DFT results

compound  symmetry  functional  energy of mixing ΔE$_{mix}$ (reference states: Ti$_{3}$Pt$_{4}$Bi$_{4}$ and Ti$_{3}$Ni$_{4}$Bi$_{4}$, both in space group I$\bar{4}$2m) [meV/atom]
monoclinic Ti$_{3}$NiPt$_{3}$Bi$_{4}$  Cm, monoclinic  DFT-PBEsol  5.989